| Crystal | Case | Method | Remark | Result |
|---|---|---|---|---|
| freestanding (0001)-oriented film of wurtzite GaN (P63mc, 6 cation layers thick) | 2×2 cell, with 2 × (Cl⁻ added on the positive face and H⁺ added on the negative face) per 35 Å² cell | r²SCAN+rVV10 | not checked against measurements | average Cl–cation distance of μ_1-Cl at the +P surface 2.19 angstrom; average Bader charge of μ1-Cl at the positive face of the polarization -0.64 e; mean d(M–Cl_3c) at the P⁺ surface 2.58 angstrom; mean Bader charge of 3-coordinate chlorine at the positively polarised face -0.62 e; mean d(M–N_4c) at the P⁺ surface 1.96 angstrom; mean Bader charge of 4-coordinate nitrogen at the positively polarised face -1.59 e |
| unsupported (001) thin film of brookite-phase TiO2 with 6 cation layers | indexed on a 9.2 × 5.4 × 5.1 Å cell, with 1 × (O replaced by 2 Cl) on each face per 50 Å² cell | r²SCAN+rVV10 | not checked against measurements | ⟨d(Cl–cation)⟩ for surface Cl bound to 1 cation 2.20 angstrom; Bader charge averaged over surface Cl atoms with 1 cation–Cl bond -0.55 e; mean cation–O bond length for 2-coordinate O at the surface 1.80 angstrom; mean Bader charge q_B of μ_2-O at the surface -1.08 e; mean cation–O bond length for 3-coordinate O at the surface 1.96 angstrom; mean Bader charge q_B of μ_3-O at the surface -1.19 e |